First-principles data

- B1 titanium(II) oxide: DFT-r2SCAN bulk elastic modulus 240 GPa
- TaNbWVS8 in Pmm2: SevenNet-l3i5 (machine-learned potential) (remark: doubtful: it includes the strain energy of another functional's geometry) formation enthalpy -0.92 eV/atom